[G0W0@ωB97X-D3(BJ)//ωB97X-D3(BJ)] gaseous Ge(OH), name: hydroxogermanium (remark: not checked against measurements): binding energy of occupied level 1, counted from the highest, with levels of like energy grouped = 7.1 eV, binding energy of occupied level 2, counted from the highest, with levels of like energy grouped = 11.3 eV, binding energy of occupied level 3, counted from the highest, with levels of like energy grouped = 11.9 eV, binding energy of occupied level 4, counted from the highest, with levels of like energy grouped = 12.3 eV, binding energy of occupied level 5, counted from the highest, with levels of like energy grouped = 14.2 eV, binding energy of occupied level 6, counted from the highest, with levels of like energy grouped = 14.8 eV
[ωB97X-D3(BJ)] gaseous GaCl2(hfac)⁻, doublet, anion of: dichloro(hexafluoroacetylacetonato)gallium: stockholder (Hirshfeld) charge on Ga = 0.53 e, charge on each chlorine atom by Hirshfeld partitioning = -0.30 e, summed Hirshfeld atomic charges of the hexafluoroacetylacetonato ligand = -0.92 e, Hirshfeld spin population ρ_spin(Ga) = 0.01, Hirshfeld spin population per Cl atom = 0.00, stockholder spin population of the hfac ligand = 0.99
[HSE06 hybrid DFT] β-Si3N4, silicon–magnesium defect pair (Si(N)–Mg(Si)), N site, CN = 3 (Si), d_avg = 1.73 Å, M = 1 μB (q = 0), 0 μB (q = -1), metastable at q = -1 (remark: such values missed their lab check): Franck–Condon relaxation energy in charge state 0 after a vertical transition from charge state -1 = 0.87 eV, Huang–Rhys factor S for relaxation in charge state 0 from the geometry of charge state -1 = 18, ħω_eff, charge state q = 0, along the 0/-1 configuration coordinate = 42 meV, Franck–Condon relaxation energy in charge state -1 after a vertical transition from charge state 0 = 0.86 eV, Huang–Rhys factor S for relaxation in charge state -1 from the geometry of charge state 0 = 17, ħω_eff, charge state q = -1, along the 0/-1 configuration coordinate = 42 meV
[r2SCAN+rVV10] borophosphosilicate glass (BPSG) with 3 B and 2 P atoms per 14 Si atoms (Si28B6P4O75 cell), reaction Si-O + HCl → Si-Cl + H-O of one molecule with one Si-O bond, one 1.61 Å bond taken as typical, in a 147° Si–O–Si linkage with 4 O on the attacked Si and 2 Si on the leaving-group O, once the product has formed (remark: the glass is a bond-switching model): net Bader charge of the silicon atom under attack = 3.20 e, q_Bader(leaving O) = -1.46 e, net Bader charge on the reacting molecule's Cl = -0.75 e, Bader effective charge of the H atom that undergoes transfer = 0.65 e
[ωB97M-V/SMD//B3LYP-D4] reaction of H2O with Al(OH)2(PH2)(H2O) in water to give PH3 and Al(OH)3(H2O), 1 M undissociated species in pure water, implicit solvent only (remark: checked against only a few measurements): ΔrG(25 °C) = -95.0 kJ/mol, electronic reaction energy = -75.9 kJ/mol
[LAK on r2SCAN geometries] a-InGaZnO (In:Ga:Zn = 4:1:1), O atom (neighbours Ga at 1.83 Å (which has 4 O), Zn at 2.02 Å (4 O), In at 2.09 Å (5 O); 2.58 Å from the defect) at an O vacancy (charge +2; the missing O was bonded to 2 In, 1 Ga and 1 Zn; nearest metals Zn at 2.2 Å, Ga at 2.3 Å, In at 2.5 Å, In at 2.5 Å and Ga at 3.2 Å) (remark: such values missed their lab check; a learned potential made the glass; includes a lasting rearrangement of the glass): ¹⁷O NMR quadrupolar coupling parameter C_Q = 5.30 MHz, ηQ = 0.53
[PBEsol on r2SCAN geometries] an extra Na atom in amorphous Ru70Ta30, relaxed from the largest voids, mean over sites (remark: not checked against measurements; a learned potential made the glass): incorporation energy with respect to bulk Na = 2.75 eV
[r2SCAN meta-GGA] Au (space group Fm-3m), scandium on a lattice site: partial charge on scandium from Bader analysis = 1.74 e, μ(Sc) = 0 μ_B, relaxation volume = 1.9 Å^3, minimum Sc-Au distance = 2.90 Å